N on O's site in amorphous InGaZnO4 of low density (5.24 g/cm³), at an O site originally bonded to Zn at 1.86 Å, Zn at 1.89 Å, In at 2.05 Å by HISS (remark: a learned potential made the glass; not checked against measurements, and a related check on crystals missed; a single hole may be bound too weakly; one site in one model) → E_CBM - E(+1/0) 1.93 eV, E_CBM - E(0/-1) 0.67 eV, E(+1/0) - E_VBM 1.54 eV, E(0/-1) - E_VBM 2.80 eV
B-site oxygen with a neighboring hydrogen adatom in a substrate-free single layer of h-BN by hybrid DFT (HSE06) (remark: the same atoms are lower as another defect; the conduction band edge is a weakly bound state; such values missed their lab check) → E_CBM - E(+1/0) 5.98 eV, E_CBM - E(0/-1) 1.58 eV
O at an interstitial site in amorphous In-Ga-Zn oxide (In:Ga:Zn = 1:2:1 at. ratio), at a site where it rests at charge 0 as a peroxide ion, with O bonded to Zn at 2.08 Å, Ga at 2.17 Å, In at 2.22 Å, and O bonded to Ga at 2.12 Å, In at 2.18 Å by hybrid DFT (HSE06) (remark: a learned potential made the glass; not checked against measurements, and a related check on crystals missed; the RPA puts such levels lower in energy; one site in one model) → E_CBM - E(0/-2) 1.27 eV
self-trapped holes (a peroxide at charge +2) in amorphous In-Ga oxide (In:Ga = 1:1), on atoms within a few Å of an O site at the top of the valence band, originally bonded to Ga at 1.85 Å, In at 2.02 Å, In at 2.22 Å by HSE06 (relaxed in HSE06) (remark: a learned potential made the glass; not checked against measurements, and a related check on crystals missed; one site in one model) → E_CBM - E(+2/0) 1.41 eV, E_CBM - E(+2/+1) 0.83 eV, E_CBM - E(+1/0) 1.99 eV, E(+2/0) - E_VBM 1.24 eV, E(+2/+1) - E_VBM 1.82 eV, E(+1/0) - E_VBM 0.66 eV
O vacancy occupied by two H in amorphous In-Ga oxide with In:Ga = 3:1, mean over sites by hybrid DFT (HSE06) (remark: a learned potential made the glass; not checked against measurements; the RPA puts such levels lower in energy) → E_CBM - E(+2/0) -0.98 eV, (+2/0) charge transition level below the conduction band minimum, after any downhill hop in each charge state -0.86 eV
H_i in a-Ga-Zn-O (Ga:Zn = 2:1), 168-atom sample no. 4 by HISS (remark: a learned potential made the glass; not checked against measurements) → +1/-1 charge-state transition level measured downward from the CBM (each charge at its preferred site, non-hydride configurations excluded at -1) -0.03 eV, CTL (+1/-1) depth from the CBM, most stable site at each charge -0.03 eV
Cl on O's site in amorphous Ga-Zn oxide (Ga:Zn = 1:1), at an O site originally bonded to Ga at 1.83 Å, Ga at 1.84 Å, Zn at 1.98 Å by HISS (remark: a learned potential made the glass; not checked against measurements; one site in one model; the ion has left its site, so it's more like an interstitial near a neutral vacancy) → E_CBM - E(+1/-1) 0.41 eV
H_i in a-In-Zn-O (In:Zn = 1:2), 156-atom sample no. 4 by DFT (r2SCAN) (remark: a learned potential made the glass; not checked against measurements; the RPA puts such levels lower in energy; the trap may ionise in a larger cell) → CTL (+1/-1) depth from the CBM, most stable site at each charge -0.96 eV